First-principles data

Crystal & Symmetry & Case & Functional & Remark & Result \\
\hline
cubic BeNi & Pm3̄m, no. 221 & - & r2SCAN+SOC & not checked against measurements; the lattice has imaginary phonons at 295 K in one or more functionals & ballistic conductance per unit area across the (001) plane 0.994 ×10¹⁵ S/m²; ballistic conductance per unit area across the (110) plane 0.962 ×10¹⁵ S/m²; ballistic conductance per unit area across the (111) plane 0.990 ×10¹⁵ S/m²; ballistic conductance per area, mean over all planes 0.980 ×10¹⁵ S/m² \\
amorphous SiO₂ with 4.1×10¹⁴ OH/cm² & - & reaction [C4H9O3P]H* + MoO2Cl2 → [C4H9O3P]MoO2Cl* + HCl at a full inhibitor layer of butylphosphonic acid (bound by BuPO3H2 + OH* → PC4H10O3* + H2O; 3.4 per nm²), 1.45 nm² supercell & r2SCAN+rVV10 & not checked against measurements; one patch of a glass that a learned potential made; the slab has a lower form & transition-state energy relative to the separated reactants -0.43 eV; Ea from the adsorbed state 0.45 eV \\
a-In-Ga-O (cation ratio In:Ga = 1:1) & - & O atom (bonded to 1 In and 2 Ga; to 1 In and 3 Ga without the defect; 2.20 Å from the defect) at an O vacancy holding two H (charge +2; as one H on metal and a hydroxyl; the missing O was bonded to 1 In and 2 Ga; nearest metals In at 2.0 Å, Ga at 2.2 Å, Ga at 2.2 Å, Ga at 3.2 Å and In at 3.3 Å) & LAK on r2SCAN geometries & such values missed their lab check; a learned potential made the glass; the structure isn't a minimum in HSE06 & ¹⁷O quadrupole coupling C_Q (eQV_zz/h) 4.01 MHz \\
C₂H₆ on the γ-TiAl(110) surface terminated by Al & - & - & optB88-vdW//rev-vdW-DF2 & the same calculation in rev-vdW-DF2 missed its lab check & adsorbate binding energy (negative = attractive) -0.24 eV; E_f (vs. CH₄(g), H₂(g)) 0.48 eV \\
MnP-type NiSi 113° (1̄ 0 2)/(0 2 1̄) asymmetric GB & - & - & GGA-PBEsol & not checked against measurements & GB energy 1.24 J/m² \\
tetragonal ZrO₂ & P4₂/nmc, no. 137 & zinc substituting for zirconium (Zn_Zr) & r2SCAN meta-GGA & - & unpaired electron number in the q = +3 state 1; unpaired electron number in the q = 0 state 0.0; unpaired electron number in the q = -2 state 0.0; local magnetic moment on the Zn atom in charge state +3, within its PAW sphere 0.14 Bohr magnetons \\
gaseous SnCl3(OEt) & - & name: trichloro(ethoxo)tin & ωB97X-D3(BJ) & - & q_Hirshfeld(Sn) 0.63 e; Hirshfeld charge q(Cl) per atom -0.15 e; Hirshfeld partial charge of the ethoxo group -0.17 e \\
gaseous TaCl & - & name: tantalum monochloride & CCSD(T)//ωB97X-D3(BJ) & not checked against measurements; a ground state's spin is unsure & electron affinity at the fixed neutral geometry 1.09 eV; EA_adiab 1.15 eV \\
gaseous PtOBr & - & name: bromooxoplatinum & CCSD(T)//ωB97X-D3(BJ) & not checked against measurements & anion vertical detachment energy 3.89 eV \\
TiSi2 & Fddd & free-standing 1.7 nm thick (001) film, with a the shortest axis and c the longest, 8 atomic layers, 300 K, current along [100] & RPBE on rescaled r2SCAN geometries & not checked against measurements & Sharvin conductance per unit width 11.8 G₀/nm; area-specific ballistic conductance G_bal/A 0.532 ×10¹⁵ S/m²; ballistic conductance per unit area relative to bulk 0.805; conductivity ratio σ/σ_bulk assuming equal, constant relaxation times 0.560 \\
CH₂C(O)CHCHCHC* → CH₂C(O)CCHCHC* + H* on Rh(211) & - & - & harmonic transition-state theory on rev-vdW-DF2 & this method missed its lab check on barriers & log10 k_fwd (s⁻¹) at 200 °C 5.4; log10 k_fwd (s⁻¹) at 300 °C 6.8; log10 k_fwd (s⁻¹) at 400 °C 7.8; log10 kb (s⁻¹ per site, unit coverages) at 300 °C 3.6 \\
diamond cubic Si & Fd3̄m, no. 227 & substitutional cobalt impurity (Co_Si), charge -1, spin 1, about Cs symmetry, nucleus: Si with 1 Co at 2.33 Å and 3 Si at 2.34 to 2.37 Å, 2.33 Å from the atom with the most spin & HSE06 hybrid DFT & rough, as it's sensitive to the k-mesh; the isotropic part lacks core polarization & ²⁹Si Fermi contact term 61.9 MHz; silicon-29 dipolar hyperfine coupling constant (A∥ − A_iso)/2 10.6 MHz \\
SiO₂/Si₀.₅Ge₀.₅(001) strained to Si & - & Si dangling bond (backed by two Si and one Ge, a centre of the Pb family) near the interface, 0.9 Å into the Si0.5Ge0.5 from interface 1, total charge +1, reaction: Si-H + H on an anion → bare Si + H2 & r2SCAN meta-GGA & one path at one site in one model; the reactants have a lower arrangement; a lower spin state wasn't relaxed; the same calculation in HSE06 missed its lab check & initial state energy (EIS) with respect to the isolated neutral DB, gaseous H₂ and a hole at the Si₀.₅Ge₀.₅ valence band edge 0.38 eV \\
gas-phase reaction LaI3 + NH3 → LaI2(NH2) + HI & - & - & ωB97M-V//PBE0-D3(BJ) & not checked against measurements & heat of reaction at 298 K (ΔH, negative if exothermic) 101.6 kJ/mol; free energy change ΔG for the reaction at 298 K, 1 bar 99 kJ/mol; free energy change ΔG for the reaction at 500 K, 1 bar 95 kJ/mol; free energy change ΔG for the reaction at 700 K, 1 bar 91 kJ/mol \\
(La, Li) co-doped SrTiO₃ perovskite (1 La and 1 Li on Sr sites per 4 f.u.) & - & stress-free monoclinic Cm phase, most stable ordering found, pseudocubic frame with a ≤ b ≤ c & PBEsol on r2SCAN+rVV10 geometries & not checked against measurements & mean Born dynamical charge of strontium in the a direction 2.45 e; mean Born charge of strontium in the b direction 2.55 e; mean Born effective charge Z*cc of Sr 2.58 e; mean Born dynamical charge of lithium in the a direction 1.27 e; mean Born charge of lithium in the b direction 1.19 e; mean Born effective charge Z*cc of Li 1.21 e \\
dissociation of gaseous Pt(CO)₃(NH₃) into Pt(CO)₃ and NH₃ & - & - & PBE0-D3(BJ)//ωB97X-D3(BJ) & not checked against measurements & bond dissociation energy at 0 K 0.25 eV \\
amorphous Al2O3 with 7.2 OH per nm² & - & reaction Mo(cht)(CO)3 → Mo(cht)(CO)2* + CO (Mo(cht)(CO)3 = tricarbonyl(cycloheptatriene)molybdenum) at a full inhibitor layer of (dimethylamino)trimethylsilane (bound by SiMe3(NMe2) + H* → SiC3H9* + C2H7N; 2.7 per nm²), 1.11 nm² cell, gas at 10 Pa & transition-state theory on ωB97M-V//r2SCAN+rVV10 & not checked against measurements; a spectator ligand has slipped on or left its metal; one patch of a glass that a learned potential made; the slab has a lower form; with estimated vibrations & activation energy for reaction out of the adsorbed state from the Arrhenius equation at 250 °C 2.12 eV; log10 of the forward rate constant from the adsorbed state (s⁻¹) at 250 °C -8.6; log10 of the rate constant of the reverse reaction in s⁻¹ at 250 °C 7.2; log10 of the reactive sticking coefficient at 250 °C -19.0 \\
t-phase ZrO₂ (P42/nmc) with 12.5% Ga (cation-site basis) and 3.12% compensating O vacancies (O-site basis) & - & 0 GPa, Zr₂₈Ga₄O₆₂ quasirandom supercell, single configuration & DFT-LDA & not checked against measurements; the tetragonal cell is distorted, and is tetragonal only on average & shortest pseudocubic lattice parameter 5.013 Å; pseudocubic lattice parameter bpc, with apc ≤ bpc ≤ cpc 5.053 Å; pseudocubic long-axis length 5.090 Å \\
HfZrO4 & Pc & C on O's site, polar orthorhombic phase, Hf and Zr in alternate (001) planes, charge +3, spin 1/2, on the O site with 2 Hf and 2 Zr at a mean 2.19 Å, about C1 symmetry, nucleus: Hf with 6 O at 2.03 to 2.29 Å and 1 C at 2.26 Å, 2.26 Å from the atom with the most spin & DD-PBE0 on HSE06 geometries & the isotropic part lacks core polarization & ¹⁷⁷Hf Fermi contact hyperfine interaction 40.9 MHz; axial hyperfine constant b of hafnium-177 with A∥ = a + 2b 10.7 MHz \\
gaseous Bi(NH2)3 & - & - & PBE0-D3(BJ) & - & d_Bi-N (central atom-ligand bond) 2.132 Å; IAO atomic charge at the Bi center 1.13 e; net atomic charge of the central bismuth atom by Bader partitioning 1.44 e \\
gaseous RuCl3(OH) & - & name: trichloro(hydroxo)ruthenium & B2GP-PLYP-D3(BJ)//ωB97X-D3(BJ) & - & singlet–triplet electronic energy gap (ET − ES) 0.36 eV; ΔEel (quintet − singlet) 0.38 eV \\
Sc adatom on the Al/Sc-terminated L1_2-Al₃Sc(111) surface & - & surface reconstruction not considered & GGA-PBEsol & the same calculation in r2SCAN missed its lab check on pure metals' adatoms & migration energy 0.44 eV; Arrhenius activation energy for diffusion (formation + migration), stoichiometric material at 300 °C 2.09 eV \\
the gas-phase dissociative electron attachment e⁻ + ZrHF → ZrF⁻ + H & - & - & ωB97M-V//ωB97X-D3(BJ) & not checked against measurements & thermochemical threshold at 0 K 2.16 eV \\
gaseous Al(Me-amd) & - & name: (N,N'-dimethylacetamidinato)aluminium & B2GP-PLYP-D3(BJ)//ωB97X-D3(BJ) & not checked against measurements; the ion is at best metastable & anion vertical detachment energy 0.32 eV \\